Cu5Cr2O10 (P-1) was studied in r2SCAN meta-GGA, where its formation energy equals -1.21 eV per atom.